First-principles data

compound	symmetry	system	theory	E_strain [meV atom⁻¹]	direction-averaged in-plane stress σip (positive for tension) [GPa]
BeCu2BrCl3	Cm	-0.8% biaxial strain in the (010) plane	r²SCAN	0.431	-0.418